4H-SiC channel with a Ta0.9Nb0.1O2.5 dielectric | r2SCAN with hybrid band edges (remark: a learned potential made the glass; this method failed a lab check: barrier for electrons) | electron barrier: 0.211 eV
In(001) deposited on BaSnF6(10-10) | r2SCAN+rVV10 with HSE06 band edges (remark: this method failed a lab check: a barrier's change between two metals on one substrate) | electron barrier: 0.52 eV | hole barrier: 7.23 eV
Ta5B6/InP(110) Schottky junction | r2SCAN with HSE06 band edges (remark: this method failed its lab check) | electron barrier: 0.54 eV | hole barrier: 0.79 eV
Cmcm YGe(111) on I4/mmm Na2HgO2(001) | r2SCAN+rVV10 with HSE06 band edges (remark: this method failed a lab check: a barrier's change between two metals on one substrate) | electron barrier: 0.07 eV | hole barrier: 2.72 eV
TiSi2(111) (Fddd) deposited on cubic La2O3(110) | r2SCAN+rVV10 with HSE06 band edges (remark: this method failed a lab check: a barrier's change between two metals on one substrate) | electron barrier: 1.97 eV | hole barrier: 2.94 eV
TaB2 on InGaAs2(001) | r2SCAN with HSE06 band edges (remark: this method failed a lab check: a barrier's change between two contacts on one III–V crystal; this method failed a lab check: a barrier's change between two nitrides or other such compounds on Si or Ge) | electron barrier: -0.07 eV | hole barrier: 0.59 eV
Cd/SiGe(110) Schottky junction | r2SCAN with HSE06 band edges | electron barrier: 0.86 eV | hole barrier: 0.18 eV
MgAu/diamond(110) Schottky junction | r2SCAN with HSE06 band edges (remark: this method failed its lab check) | electron barrier: 4.03 eV | hole barrier: 1.27 eV
Al(111) deposited on hexagonal Si3N4(0001) | r2SCAN+rVV10 with HSE06 band edges (remark: this method failed a lab check: a barrier's change between two metals on one substrate) | electron barrier: 3.79 eV | hole barrier: 2.00 eV
LaPt2(111) deposited on GaSe(0001) (P63/mmc) | r2SCAN+rVV10 with HSE06 band edges (remark: this method failed a lab check: a barrier's change between two metals on one substrate) | electron barrier: 1.50 eV | hole barrier: 0.29 eV
ScAs on ZnO(10-10) | r2SCAN with HSE06 band edges (remark: this method failed its lab check) | electron barrier: -0.39 eV | hole barrier: 2.89 eV
PrB6(111) deposited on MgAl2O4(111) | r2SCAN+rVV10 with HSE06 band edges (remark: this method failed a lab check: a barrier's change between two metals on one substrate; 4f levels left out) | electron barrier: 2.12 eV | hole barrier: 5.15 eV
Zr2Ga/AlN(000-1) Schottky junction | r2SCAN with HSE06 band edges (remark: this method failed its lab check) | electron barrier: 1.87 eV | hole barrier: 3.74 eV
RhBi/SiGe(110) Schottky junction | r2SCAN with HSE06 band edges (remark: this method failed its lab check) | electron barrier: 0.89 eV | hole barrier: 0.14 eV
Ru(0001) in contact with Cu2O(111) (cuprite type) | r2SCAN+rVV10 with HSE06 band edges | electron barrier: 0.84 eV
ErSi/Si(001) Schottky junction, with segregated H | r2SCAN with HSE06 band edges (remark: this method failed its lab check; 4f levels left out) | electron barrier: 0.39 eV | hole barrier: 0.73 eV
Pm-3m ScPd3(100) on P21/c ZrO2(111) | r2SCAN+rVV10 with HSE06 band edges (remark: this method failed a lab check: a barrier's change between two metals on one substrate) | electron barrier: 1.14 eV | hole barrier: 4.06 eV
PtAl(100) deposited on Ho2O3(100) | r2SCAN+rVV10 with HSE06 band edges (remark: this method failed a lab check: a barrier's change between two metals on one substrate; 4f levels left out) | electron barrier: 2.05 eV | hole barrier: 3.49 eV
NbB2/β-Ga2O3(100) Schottky junction | r2SCAN with HSE06 band edges (remark: this method failed its lab check) | electron barrier: 0.36 eV | hole barrier: 3.83 eV
Ti(0001) in contact with CaF2(111) (fluorite type) | r2SCAN+rVV10 with HSE06 band edges | electron barrier: 2.46 eV
HfNi2Si2/β-Ga2O3(001) Schottky junction | r2SCAN with HSE06 band edges (remark: this method failed its lab check) | electron barrier: 0.24 eV | hole barrier: 3.95 eV
amorphous B0.8Hf0.2O1.37N0.15 on GaN | r2SCAN with hybrid band edges (remark: a learned potential made the glass; this method failed a lab check: barrier for electrons) | electron barrier: 3.577 eV
Ni2Si/Si(001) Schottky junction, with segregated Ga | r2SCAN with HSE06 band edges (remark: this method failed its lab check) | electron barrier: 0.64 eV | hole barrier: 0.48 eV
Pd(111) in contact with AlN(11−20) (wurtzite type) | r2SCAN+rVV10 with HSE06 band edges | electron barrier: 3.44 eV
ScRh/AlSb(001) Schottky junction | r2SCAN with HSE06 band edges (remark: this method failed its lab check) | electron barrier: 0.92 eV | hole barrier: 0.65 eV
Cr3Si on Si(110), with segregated Zr | r2SCAN with HSE06 band edges (remark: this method failed its lab check) | electron barrier: 0.34 eV | hole barrier: 0.78 eV
NbSe2(0001) deposited on 6H SiC(0001)B | r2SCAN+rVV10 with HSE06 band edges (remark: this method failed a lab check: a barrier's change between two metals on one substrate) | electron barrier: 2.14 eV | hole barrier: 0.78 eV
Cr(110) in contact with Y2Si2O7(111) (thortveitite type) | r2SCAN+rVV10 with HSE06 band edges (remark: the interface didn't stay intact) | electron barrier: 2.33 eV
VP(10-10) deposited on Ba2Bi2O5(100) | r2SCAN+rVV10 with HSE06 band edges (remark: this method failed a lab check: a barrier's change between two metals on one substrate) | electron barrier: 0.37 eV | hole barrier: 2.36 eV
Fm-3m Rh2P(111) on Pnma GeSe(100) | r2SCAN+rVV10 with HSE06 band edges (remark: this method failed a lab check: a barrier's change between two metals on one substrate) | electron barrier: 0.75 eV | hole barrier: 0.59 eV
TiSi(001) deposited on ZnSe(110) | r2SCAN+rVV10 with HSE06 band edges (remark: this method failed a lab check: a barrier's change between two metals on one substrate) | electron barrier: 0.81 eV | hole barrier: 1.53 eV
Rh(001) in contact with LiCl(001) (rock salt type) | r2SCAN+rVV10 with HSE06 band edges | electron barrier: 3.79 eV